Relaxed structures from a DFT study of F at the coincidence interface of Ru(0001) with Ti(0001)

They can include metastable forms and reference structures, such as a clean host or a free molecule. Learned potentials proposed many of the starting structures, and made any amorphous part.

A periodic cell (FRu96Ti52), relaxed in r2SCAN with the first 29 atoms held:
149
Lattice="10.8168 0 0 -5.4084 9.3676 0 -5.4084 3.1225 21.8611" pbc="T T T"
Ti -4.581 6.018 18.827
Ti 5.49 3.174 18.908
Ti -2.504 3.744 18.884
Ti 0.239 4.628 18.886
Ti 3.228 5.356 18.884
Ti -1.746 6.794 18.908
Ti 1.175 7.486 18.897
Ti -6.671 8.085 18.908
Ti -3.651 8.953 18.884
Ti -0.779 9.666 18.897
Ti -8.731 10.269 18.897
Ti -5.787 10.888 18.886
Ti -2.787 11.906 18.886
Ru 3.575 4.398 21.034
Ru -4.574 4.484 21.018
Ru -1.848 4.523 21.034
Ru -5.912 6.779 21.018
Ru -3.257 6.791 21.018
Ru -0.455 6.775 21.002
Ru 2.245 6.794 21.012
Ru -4.653 9.132 21.034
Ru -1.913 9.085 21.012
Ru 0.827 9.14 21.046
Ru -7.3 9.213 21.002
Ru -0.58 11.433 21.002
Ru -8.667 11.541 21.012
Ru 0.93 4.431 21.095
Ru -3.303 11.407 21.095
Ru -5.962 11.584 21.095
Ru -0.524 2.112 1.317
Ru 2.183 2.115 1.317
Ru 4.906 2.117 1.338
Ru 7.613 2.123 1.346
Ru 3.546 4.439 1.309
Ru -1.868 4.478 1.308
Ru 0.826 4.458 1.318
Ru 6.255 4.455 1.306
Ru -3.236 6.816 1.306
Ru -0.536 6.816 1.338
Ru 2.177 6.774 1.345
Ru 4.874 6.783 1.306
Ru -4.603 9.138 1.31
Ru 3.524 9.122 1.339
Ru -1.895 9.156 1.345
Ru 0.828 9.141 1.361
Ru 0.829 1.335 3.431
Ru 3.529 1.343 3.435
Ru 6.244 1.342 3.45
Ru 8.951 1.334 3.436
Ru -0.522 3.675 3.431
Ru 2.18 3.675 3.431
Ru 4.888 3.68 3.423
Ru 7.6 3.682 3.429
Ru -1.879 6.019 3.423
Ru 0.823 6.011 3.435
Ru 3.533 6.006 3.429
Ru 6.237 6.018 3.43
Ru -3.238 8.366 3.429
Ru -0.534 8.362 3.45
Ru 2.184 8.351 3.449
Ru 4.886 8.356 3.423
Ru -0.521 2.116 5.588
Ru 2.182 2.115 5.588
Ru 4.879 2.106 5.585
Ru 7.588 2.107 5.591
Ru -1.87 4.447 5.578
Ru 6.234 4.448 5.556
Ru 0.831 4.456 5.587
Ru 3.524 4.458 5.577
Ru -3.215 6.799 5.557
Ru -0.51 6.797 5.585
Ru 2.178 6.806 5.591
Ru 4.882 6.808 5.557
Ru -4.571 9.149 5.578
Ru -1.866 9.142 5.591
Ru 0.83 9.141 5.581
Ru 3.531 9.152 5.585
Ru -4.577 6.018 7.637
Ru -1.885 1.346 7.712
Ru 0.834 1.331 7.702
Ru 3.531 1.319 7.712
Ru 6.222 1.336 7.711
Ru -3.24 3.669 7.674
Ru -0.525 3.676 7.701
Ru 2.185 3.681 7.701
Ru 4.86 3.668 7.661
Ru -1.852 6 7.661
Ru 0.848 6.022 7.711
Ru 3.536 6.034 7.673
Ru -0.513 8.344 7.711
Ru -5.924 8.388 7.662
Ru -3.211 8.351 7.674
Ru 2.193 8.375 7.71
Ru 6.168 4.468 9.734
Ru -3.196 6.731 9.735
Ru 4.935 6.856 9.734
Ru 3.5 4.514 9.849
Ru 0.832 9.141 9.828
Ru -0.493 2.126 9.861
Ru 2.161 2.134 9.861
Ru 4.828 2.141 9.879
Ru 7.522 2.13 9.887
Ru -1.904 4.396 9.851
Ru 0.827 4.428 9.862
Ru -0.51 6.736 9.879
Ru 2.232 6.853 9.886
Ru -4.508 9.144 9.851
Ru -1.85 9.074 9.888
Ru 3.586 9.18 9.88
Ti -1.993 2.092 11.985
Ti 3.775 3.559 12.02
Ti -3.968 4.152 11.956
Ti -1.217 5.12 12.017
Ti 1.541 5.747 11.983
Ti 4.313 6.431 11.953
Ti -3.273 7.484 11.955
Ti -0.396 8.005 11.991
Ti 2.422 8.656 11.992
Ti -5.48 9.386 12.017
Ti -2.471 10.225 11.987
Ti 0.453 10.77 11.993
Ti 0.83 2.9 12.068
F -4.582 6.018 12.388
Ti 2.497 2.433 14.336
Ti 5.392 3.108 14.306
Ti -2.468 3.813 14.306
Ti 0.396 4.579 14.335
Ti 3.269 5.294 14.304
Ti -1.641 6.747 14.304
Ti 1.25 7.464 14.283
Ti -6.681 8.203 14.302
Ti -3.728 8.952 14.305
Ti -0.838 9.615 14.284
Ti 2.07 10.349 14.283
Ti -5.82 11.051 14.336
Ti -4.581 6.019 14.392
Ti 0.827 2.898 16.636
Ti 3.786 3.641 16.589
Ti -4.133 4.295 16.575
Ti -1.296 5.088 16.588
Ti 1.64 5.771 16.604
Ti -6.297 6.491 16.575
Ti -3.313 7.268 16.576
Ti -0.423 7.942 16.614
Ti 2.49 8.657 16.613
Ti -5.416 9.329 16.589
Ti -2.496 10.126 16.605
Ti 0.414 10.822 16.613
Ti -7.475 11.528 16.604

A periodic cell (FRu96Ti52), relaxed in r2SCAN with the first 29 atoms held:
149
Lattice="10.8168 0 0 -5.4084 9.3676 0 -5.4084 3.1225 21.8611" pbc="T T T"
Ti -4.581 6.018 18.827
Ti 5.49 3.174 18.908
Ti -2.504 3.744 18.884
Ti 0.239 4.628 18.886
Ti 3.228 5.356 18.884
Ti -1.746 6.794 18.908
Ti 1.175 7.486 18.897
Ti -6.671 8.085 18.908
Ti -3.651 8.953 18.884
Ti -0.779 9.666 18.897
Ti -8.731 10.269 18.897
Ti -5.787 10.888 18.886
Ti -2.787 11.906 18.886
Ru 3.575 4.398 21.034
Ru -4.574 4.484 21.018
Ru -1.848 4.523 21.034
Ru -5.912 6.779 21.018
Ru -3.257 6.791 21.018
Ru -0.455 6.775 21.002
Ru 2.245 6.794 21.012
Ru -4.653 9.132 21.034
Ru -1.913 9.085 21.012
Ru 0.827 9.14 21.046
Ru -7.3 9.213 21.002
Ru -0.58 11.433 21.002
Ru -8.667 11.541 21.012
Ru 0.93 4.431 21.095
Ru -3.303 11.407 21.095
Ru -5.962 11.584 21.095
Ru -0.535 2.107 1.318
Ru 2.172 2.109 1.32
Ru 4.894 2.111 1.338
Ru 7.601 2.119 1.346
Ru 3.534 4.432 1.309
Ru 6.242 4.449 1.307
Ru -1.879 4.473 1.307
Ru 0.814 4.453 1.317
Ru -3.248 6.81 1.307
Ru -0.549 6.811 1.337
Ru 2.164 6.768 1.344
Ru 4.863 6.776 1.303
Ru -4.614 9.132 1.309
Ru -1.907 9.15 1.346
Ru 3.512 9.115 1.337
Ru 0.816 9.136 1.361
Ru 0.807 1.324 3.427
Ru 3.509 1.331 3.437
Ru 8.93 1.325 3.433
Ru -0.544 3.667 3.433
Ru 2.159 3.665 3.429
Ru 4.867 3.669 3.424
Ru 7.579 3.676 3.429
Ru -1.9 6.009 3.426
Ru 0.8 6 3.433
Ru 3.513 5.993 3.427
Ru 6.217 6.005 3.43
Ru 2.161 8.34 3.445
Ru 4.867 8.343 3.424
Ru -3.258 8.352 3.43
Ru 6.223 1.333 3.45
Ru -0.554 8.351 3.451
Ru -0.546 2.103 5.585
Ru 2.151 2.099 5.587
Ru 4.847 2.093 5.587
Ru 7.556 2.103 5.586
Ru -1.903 4.438 5.585
Ru 0.802 4.443 5.586
Ru 3.492 4.433 5.58
Ru 6.2 4.428 5.568
Ru -3.246 6.778 5.568
Ru -0.545 6.781 5.588
Ru 2.147 6.79 5.581
Ru 4.852 6.783 5.551
Ru -4.598 9.132 5.573
Ru -1.899 9.125 5.589
Ru 0.798 9.132 5.581
Ru 3.501 9.14 5.568
Ru -4.613 5.987 7.644
Ru -5.962 8.362 7.636
Ru -1.923 1.347 7.685
Ru 0.801 1.306 7.698
Ru 3.483 1.296 7.716
Ru 6.19 1.328 7.714
Ru 2.139 3.647 7.708
Ru 4.822 3.643 7.683
Ru -3.286 3.661 7.688
Ru -0.561 3.661 7.697
Ru -1.899 5.992 7.688
Ru 0.809 6.01 7.704
Ru 3.488 6.003 7.661
Ru -3.249 8.319 7.674
Ru -0.551 8.328 7.707
Ru 2.15 8.359 7.688
Ru 4.867 6.799 9.688
Ru -0.54 2.11 9.849
Ru 0.766 4.432 9.846
Ru 6.072 4.448 9.836
Ru -3.279 6.661 9.824
Ru -4.58 9.072 9.82
Ru 0.799 9.131 9.829
Ru 3.544 9.198 9.755
Ru 2.101 2.075 9.922
Ru 4.782 2.079 9.855
Ru 7.507 2.115 9.896
Ru -1.933 4.379 9.854
Ru 3.423 4.49 9.872
Ru -0.538 6.738 9.892
Ru 2.195 6.836 9.861
Ru -1.898 9.044 9.864
Ti 4.631 6.23 11.937
Ti 2.478 8.726 11.924
Ti -1.914 2.231 11.993
Ti 3.946 3.536 12.002
Ti -3.88 4.332 12.005
Ti -1.169 5.212 12.01
Ti 1.658 5.822 11.996
Ti -3.175 7.447 12.004
Ti -0.323 8.06 11.997
Ti -5.243 9.704 11.978
Ti -2.36 10.228 11.984
Ti 0.573 10.868 11.995
Ti 0.989 3.086 12.054
F -6.436 8.152 12.391
Ti 2.572 2.447 14.322
Ti 5.505 3.192 14.288
Ti -2.396 3.874 14.322
Ti 0.457 4.656 14.341
Ti 3.34 5.276 14.297
Ti -4.447 6.002 14.304
Ti -1.577 6.794 14.294
Ti 1.34 7.545 14.295
Ti -3.625 8.968 14.339
Ti -0.76 9.693 14.277
Ti 2.168 10.38 14.29
Ti -5.714 11.144 14.345
Ti -6.627 8.259 14.389
Ti -6.223 6.493 16.546
Ti 0.883 2.936 16.634
Ti 3.83 3.647 16.58
Ti -4.092 4.327 16.581
Ti -1.253 5.114 16.589
Ti 1.69 5.804 16.605
Ti -3.289 7.258 16.572
Ti -0.396 7.966 16.609
Ti 2.523 8.681 16.631
Ti -5.365 9.363 16.596
Ti -2.459 10.145 16.613
Ti 0.459 10.849 16.611
Ti -7.431 11.554 16.609

A periodic cell (FRu96Ti52), relaxed in r2SCAN with the first 29 atoms held:
149
Lattice="10.8168 0 0 -5.4084 9.3676 0 -5.4084 3.1225 21.8611" pbc="T T T"
Ti -4.581 6.018 18.827
Ti 5.49 3.174 18.908
Ti -2.504 3.744 18.884
Ti 0.239 4.628 18.886
Ti 3.228 5.356 18.884
Ti -1.746 6.794 18.908
Ti 1.175 7.486 18.897
Ti -6.671 8.085 18.908
Ti -3.651 8.953 18.884
Ti -0.779 9.666 18.897
Ti -8.731 10.269 18.897
Ti -5.787 10.888 18.886
Ti -2.787 11.906 18.886
Ru 3.575 4.398 21.034
Ru -4.574 4.484 21.018
Ru -1.848 4.523 21.034
Ru -5.912 6.779 21.018
Ru -3.257 6.791 21.018
Ru -0.455 6.775 21.002
Ru 2.245 6.794 21.012
Ru -4.653 9.132 21.034
Ru -1.913 9.085 21.012
Ru 0.827 9.14 21.046
Ru -7.3 9.213 21.002
Ru -0.58 11.433 21.002
Ru -8.667 11.541 21.012
Ru 0.93 4.431 21.095
Ru -3.303 11.407 21.095
Ru -5.962 11.584 21.095
Ru -0.504 2.114 1.318
Ru 2.203 2.119 1.317
Ru 4.928 2.121 1.338
Ru 7.635 2.125 1.343
Ru 3.568 4.442 1.311
Ru -1.846 4.48 1.306
Ru 0.849 4.461 1.321
Ru 6.277 4.458 1.303
Ru -3.215 6.819 1.306
Ru -0.514 6.819 1.339
Ru 2.201 6.776 1.346
Ru 4.896 6.788 1.309
Ru -4.583 9.141 1.308
Ru 3.545 9.122 1.338
Ru -1.876 9.161 1.343
Ru 0.848 9.142 1.361
Ru 0.868 1.337 3.432
Ru 3.568 1.348 3.435
Ru 6.28 1.345 3.446
Ru 8.989 1.333 3.431
Ru -0.481 3.678 3.425
Ru 2.222 3.679 3.43
Ru 4.929 3.686 3.426
Ru 7.638 3.686 3.429
Ru -1.842 6.024 3.423
Ru 0.862 6.015 3.435
Ru 3.574 6.012 3.432
Ru 6.276 6.025 3.427
Ru -3.203 8.372 3.429
Ru -0.499 8.367 3.449
Ru 4.923 8.361 3.425
Ru 2.22 8.354 3.451
Ru -0.467 2.115 5.583
Ru 2.238 2.126 5.588
Ru 4.931 2.119 5.583
Ru 7.642 2.105 5.575
Ru -1.802 4.456 5.56
Ru 0.899 4.461 5.584
Ru 3.585 4.469 5.586
Ru 6.293 4.465 5.552
Ru -3.158 6.811 5.559
Ru -0.449 6.803 5.584
Ru 2.24 6.807 5.588
Ru 4.937 6.818 5.57
Ru 0.882 9.143 5.583
Ru 3.588 9.147 5.589
Ru -4.524 9.152 5.587
Ru -1.818 9.151 5.59
Ru -3.154 3.667 7.633
Ru -4.501 6.048 7.638
Ru -1.82 1.341 7.698
Ru 0.899 1.342 7.702
Ru 3.601 1.334 7.713
Ru 6.28 1.338 7.688
Ru -0.422 3.67 7.675
Ru 2.272 3.696 7.717
Ru 4.948 3.688 7.665
Ru -1.783 6.018 7.651
Ru 0.927 6.014 7.709
Ru 3.619 6.046 7.693
Ru -5.864 8.381 7.7
Ru -3.147 8.356 7.682
Ru -0.457 8.355 7.705
Ru 2.252 8.376 7.717
Ru -1.762 4.404 9.713
Ru 6.341 4.494 9.692
Ru 2.247 2.129 9.846
Ru 7.593 2.133 9.813
Ru -0.402 6.749 9.846
Ru -3.08 6.752 9.79
Ru 0.881 9.15 9.84
Ru -0.438 2.103 9.87
Ru 4.902 2.183 9.878
Ru 0.933 4.424 9.913
Ru 3.681 4.545 9.906
Ru 2.299 6.841 9.852
Ru 5.08 6.86 9.859
Ru -1.794 9.122 9.902
Ru -4.435 9.174 9.856
Ru 3.611 9.181 9.896
Ti 6.092 4.2 11.949
Ti -1.41 5.244 11.923
Ti -2.211 2.021 11.968
Ti 3.3 3.53 12.018
Ti 1.407 5.786 11.98
Ti 4.186 6.455 12.001
Ti -3.62 7.312 12
Ti -0.637 7.989 11.989
Ti 2.258 8.624 11.989
Ti -5.645 9.28 11.994
Ti -2.696 10.129 12.031
Ti 0.21 10.698 11.998
Ti 0.547 2.849 12.052
F -2.814 3.902 12.435
Ti 5.143 3.062 14.287
Ti 0.266 4.584 14.31
Ti 3.18 5.275 14.3
Ti -4.766 6.087 14.303
Ti -1.809 6.737 14.3
Ti 1.088 7.447 14.272
Ti -6.846 8.159 14.285
Ti -3.9 8.908 14.315
Ti -0.998 9.588 14.323
Ti 1.895 10.33 14.312
Ti -6.013 10.982 14.336
Ti 2.287 2.409 14.356
Ti -2.492 3.793 14.425
Ti -4.246 4.313 16.517
Ti 0.709 2.894 16.627
Ti 3.695 3.625 16.597
Ti -1.351 5.118 16.601
Ti 1.583 5.757 16.599
Ti -6.354 6.482 16.575
Ti -3.395 7.251 16.577
Ti -0.499 7.936 16.615
Ti 2.412 8.643 16.612
Ti -5.499 9.307 16.585
Ti -2.591 10.115 16.611
Ti 0.333 10.833 16.62
Ti -7.559 11.491 16.633

A periodic cell (FRu96Ti52), relaxed in r2SCAN with the first 29 atoms held:
149
Lattice="10.8168 0 0 -5.4084 9.3676 0 -5.4084 3.1225 21.8611" pbc="T T T"
Ti -4.581 6.018 18.827
Ti 5.49 3.174 18.908
Ti -2.504 3.744 18.884
Ti 0.239 4.628 18.886
Ti 3.228 5.356 18.884
Ti -1.746 6.794 18.908
Ti 1.175 7.486 18.897
Ti -6.671 8.085 18.908
Ti -3.651 8.953 18.884
Ti -0.779 9.666 18.897
Ti -8.731 10.269 18.897
Ti -5.787 10.888 18.886
Ti -2.787 11.906 18.886
Ru 3.575 4.398 21.034
Ru -4.574 4.484 21.018
Ru -1.848 4.523 21.034
Ru -5.912 6.779 21.018
Ru -3.257 6.791 21.018
Ru -0.455 6.775 21.002
Ru 2.245 6.794 21.012
Ru -4.653 9.132 21.034
Ru -1.913 9.085 21.012
Ru 0.827 9.14 21.046
Ru -7.3 9.213 21.002
Ru -0.58 11.433 21.002
Ru -8.667 11.541 21.012
Ru 0.93 4.431 21.095
Ru -3.303 11.407 21.095
Ru -5.962 11.584 21.095
Ru -0.525 2.112 1.319
Ru 2.183 2.115 1.319
Ru 4.907 2.117 1.339
Ru 7.613 2.123 1.347
Ru 3.546 4.439 1.309
Ru -1.868 4.477 1.308
Ru 0.827 4.458 1.319
Ru 6.255 4.455 1.307
Ru -3.236 6.815 1.307
Ru -0.536 6.816 1.339
Ru 2.178 6.773 1.346
Ru 4.875 6.783 1.307
Ru -4.603 9.137 1.31
Ru 3.524 9.121 1.34
Ru -1.895 9.155 1.347
Ru 0.828 9.141 1.361
Ru 0.829 1.334 3.431
Ru 3.531 1.342 3.435
Ru 8.951 1.333 3.435
Ru -0.523 3.675 3.43
Ru 2.182 3.676 3.431
Ru 4.89 3.68 3.426
Ru 7.599 3.683 3.432
Ru -1.88 6.018 3.425
Ru 0.824 6.01 3.435
Ru 3.536 6.006 3.431
Ru 6.238 6.017 3.436
Ru -3.238 8.362 3.43
Ru 4.886 8.354 3.427
Ru 6.245 1.342 3.453
Ru -0.533 8.361 3.452
Ru 2.185 8.35 3.453
Ru -0.521 2.115 5.585
Ru 2.184 2.114 5.584
Ru 4.879 2.107 5.584
Ru 7.588 2.11 5.593
Ru -1.869 4.447 5.581
Ru 6.233 4.448 5.567
Ru 0.831 4.455 5.586
Ru 3.528 4.457 5.582
Ru -3.215 6.793 5.565
Ru -0.51 6.793 5.585
Ru 2.184 6.802 5.59
Ru 4.885 6.807 5.565
Ru -4.572 9.146 5.579
Ru -1.868 9.138 5.588
Ru 0.832 9.141 5.581
Ru 3.534 9.152 5.586
Ru 0.833 1.329 7.695
Ru 3.532 1.311 7.703
Ru 6.223 1.333 7.711
Ru -1.884 1.353 7.704
Ru -3.245 3.673 7.681
Ru -0.525 3.671 7.702
Ru 2.187 3.68 7.693
Ru 4.863 3.665 7.678
Ru -4.579 6.016 7.663
Ru -1.849 6 7.671
Ru 0.855 6.023 7.697
Ru 3.548 6.037 7.678
Ru -3.215 8.338 7.668
Ru -0.51 8.342 7.706
Ru -5.925 8.382 7.673
Ru 2.193 8.373 7.711
Ru 2.171 2.134 9.837
Ru -1.898 4.384 9.85
Ru 6.13 4.482 9.799
Ru -3.189 6.682 9.781
Ru 4.966 6.882 9.806
Ru 0.834 9.138 9.833
Ru -4.494 9.154 9.843
Ru -0.479 2.105 9.884
Ru 4.827 2.106 9.87
Ru 7.517 2.138 9.88
Ru 0.827 4.434 9.853
Ru 3.489 4.516 9.852
Ru -0.484 6.744 9.87
Ru 2.237 6.841 9.874
Ru -1.859 9.053 9.864
Ru 3.564 9.196 9.863
Ti -2.025 2.119 11.946
Ti -5.551 9.246 11.944
Ti -2.414 10.208 11.913
Ti 0.829 3.029 11.967
Ti 3.875 3.559 11.986
Ti -3.977 4.283 12.006
Ti -1.246 5.192 11.996
Ti 1.569 5.785 11.99
Ti 4.438 6.352 12.002
Ti -3.369 7.364 11.978
Ti -0.434 8.021 11.999
Ti 2.423 8.61 11.986
Ti 0.502 10.801 12.003
F -4.204 10.588 13.115
Ti 5.406 3.16 14.293
Ti -2.463 3.815 14.313
Ti 0.372 4.616 14.336
Ti 3.268 5.263 14.316
Ti -4.572 6.023 14.262
Ti -1.698 6.74 14.288
Ti 1.232 7.466 14.285
Ti -6.684 8.139 14.286
Ti -0.824 9.639 14.288
Ti 2.105 10.346 14.286
Ti 2.535 2.466 14.362
Ti -3.712 8.881 14.351
Ti -5.865 11.063 14.389
Ti 0.826 2.915 16.613
Ti 3.797 3.636 16.598
Ti -4.138 4.332 16.564
Ti -1.291 5.093 16.589
Ti 1.656 5.774 16.607
Ti -6.263 6.473 16.562
Ti -3.339 7.229 16.579
Ti -0.439 7.935 16.609
Ti 2.49 8.655 16.61
Ti -5.434 9.319 16.569
Ti -2.5 10.117 16.594
Ti 0.422 10.831 16.609
Ti -7.494 11.542 16.618

A periodic cell (FRu96Ti52), relaxed in r2SCAN with the first 29 atoms held:
149
Lattice="10.8168 0 0 -5.4084 9.3676 0 -5.4084 3.1225 21.8611" pbc="T T T"
Ti -4.581 6.018 18.827
Ti 5.49 3.174 18.908
Ti -2.504 3.744 18.884
Ti 0.239 4.628 18.886
Ti 3.228 5.356 18.884
Ti -1.746 6.794 18.908
Ti 1.175 7.486 18.897
Ti -6.671 8.085 18.908
Ti -3.651 8.953 18.884
Ti -0.779 9.666 18.897
Ti -8.731 10.269 18.897
Ti -5.787 10.888 18.886
Ti -2.787 11.906 18.886
Ru 3.575 4.398 21.034
Ru -4.574 4.484 21.018
Ru -1.848 4.523 21.034
Ru -5.912 6.779 21.018
Ru -3.257 6.791 21.018
Ru -0.455 6.775 21.002
Ru 2.245 6.794 21.012
Ru -4.653 9.132 21.034
Ru -1.913 9.085 21.012
Ru 0.827 9.14 21.046
Ru -7.3 9.213 21.002
Ru -0.58 11.433 21.002
Ru -8.667 11.541 21.012
Ru 0.93 4.431 21.095
Ru -3.303 11.407 21.095
Ru -5.962 11.584 21.095
Ru -0.525 2.114 1.317
Ru 2.183 2.117 1.317
Ru 4.905 2.119 1.338
Ru 7.612 2.126 1.343
Ru 3.546 4.441 1.307
Ru -1.868 4.481 1.308
Ru 0.826 4.461 1.316
Ru 6.254 4.458 1.306
Ru -3.237 6.818 1.306
Ru -0.537 6.819 1.337
Ru 2.177 6.775 1.346
Ru 4.874 6.786 1.306
Ru -4.604 9.14 1.309
Ru 3.524 9.123 1.337
Ru -1.896 9.158 1.346
Ru 0.827 9.143 1.361
Ru 0.827 1.338 3.428
Ru 3.528 1.346 3.433
Ru 6.242 1.345 3.449
Ru 8.95 1.338 3.434
Ru -0.524 3.68 3.426
Ru 2.18 3.679 3.428
Ru 4.888 3.684 3.421
Ru 7.597 3.688 3.428
Ru -1.882 6.024 3.424
Ru 0.822 6.015 3.432
Ru 3.535 6.01 3.428
Ru 6.237 6.024 3.432
Ru -3.239 8.368 3.43
Ru 2.184 8.354 3.448
Ru 4.886 8.359 3.425
Ru -0.534 8.365 3.45
Ru -0.524 2.122 5.584
Ru 2.181 2.123 5.582
Ru 4.876 2.115 5.583
Ru 7.586 2.119 5.581
Ru -1.87 4.458 5.579
Ru 0.83 4.462 5.579
Ru 3.524 4.464 5.577
Ru 6.229 4.46 5.561
Ru -3.219 6.804 5.565
Ru -0.511 6.801 5.585
Ru 2.18 6.807 5.588
Ru 4.884 6.814 5.564
Ru -1.87 9.144 5.59
Ru 0.832 9.145 5.579
Ru -4.573 9.153 5.582
Ru 3.531 9.157 5.581
Ru 0.834 1.341 7.686
Ru 3.525 1.32 7.7
Ru 6.218 1.341 7.697
Ru -1.886 1.361 7.699
Ru -3.253 3.694 7.662
Ru -0.524 3.686 7.689
Ru 2.181 3.689 7.694
Ru 4.861 3.679 7.665
Ru -4.58 6.03 7.666
Ru -1.856 6.016 7.67
Ru 0.851 6.025 7.698
Ru 3.546 6.045 7.674
Ru -3.213 8.349 7.681
Ru -5.928 8.394 7.67
Ru -0.511 8.353 7.706
Ru 2.192 8.379 7.706
Ru 7.518 2.188 9.793
Ru -1.901 4.401 9.834
Ru 3.49 4.516 9.843
Ru 6.124 4.496 9.796
Ru -3.194 6.705 9.799
Ru 4.957 6.896 9.8
Ru -4.492 9.162 9.844
Ru 0.847 9.151 9.823
Ru 3.566 9.212 9.837
Ru -0.506 2.13 9.855
Ru 2.158 2.149 9.855
Ru 4.82 2.127 9.852
Ru 0.813 4.431 9.857
Ru -0.484 6.755 9.864
Ru 2.238 6.845 9.883
Ru -1.849 9.076 9.882
Ti -1.907 2.315 11.937
Ti 0.412 10.789 11.94
Ti 3.831 3.535 12.003
Ti -3.969 4.33 12.006
Ti -1.244 5.219 11.992
Ti 1.584 5.655 11.97
Ti 4.512 6.29 12.005
Ti -3.38 7.391 12.017
Ti -0.44 7.998 11.995
Ti 2.478 8.371 11.959
Ti -5.499 9.303 11.97
Ti -2.496 10.188 11.976
Ti 0.876 2.861 12.071
F 2.273 10.258 12.512
Ti 2.511 2.442 14.338
Ti 5.407 3.126 14.29
Ti -2.446 3.862 14.319
Ti 0.378 4.54 14.32
Ti 3.275 5.281 14.297
Ti -4.579 5.991 14.272
Ti -1.683 6.741 14.292
Ti 1.218 7.367 14.288
Ti -6.573 8.101 14.314
Ti -3.729 8.952 14.3
Ti -0.846 9.654 14.296
Ti -5.753 11.017 14.363
Ti 1.954 10.36 14.47
Ti 0.829 2.898 16.644
Ti 3.792 3.635 16.593
Ti -4.13 4.299 16.567
Ti -1.276 5.101 16.587
Ti 1.647 5.744 16.607
Ti -6.259 6.452 16.573
Ti -3.339 7.24 16.558
Ti -0.422 7.956 16.606
Ti 2.513 8.602 16.596
Ti -5.412 9.311 16.594
Ti -2.521 10.105 16.607
Ti 0.352 10.846 16.649
Ti -7.448 11.545 16.603
